formula & symmetry & case & theory & ω at 50% κph accumulation [cm⁻¹] & ω at 90% κph accumulation [cm⁻¹] \\
\hline
Ba2MgMoO6 & Fm-3m & at 600 K & r²SCAN & 64 & 277 \\
rhombohedral AlSeSi & R-3m & 600 K & r2SCAN+rVV10 & 67 & 165 \\